First-principles data

## HfZr₂NbN₄ (hafnium zirconium niobium nitride) in #47
GGA-PBEsol results
θ_D^el: 621.7 K